Computed values

According to HISS, Mo2Ga2C (P63/mmc, no. 194) has an electronic DOS in a window of about ±0.4 eV centered on the Fermi energy of 0.298 states/eV per atom.

At the v2-sregTM level, V_Cu^0 (next to 6 Cu and 6 Pt) in Pt2Cu3 (P42/m, no. 84) (40-atom supercell) shows an electronic DOS in a window of about ±0.4 eV centered on the Fermi energy of 0.659 states/eV per atom.

At the SG4 level, Cd substituting for Sc (15-fold site) in Sc5Si3 (P63/mcm) (1 in 20) shows an electronic DOS in a window of about ±0.4 eV centered on the Fermi energy of 0.680 states/eV per atom.

At the HSE level, P_N (next to 6 Ta) in Ta3MoN2 (P3m1, no. 156) (1 of 8 replaced) shows an electronic DOS in a window of about ±0.4 eV centered on the Fermi energy of 0.407 states/eV per atom.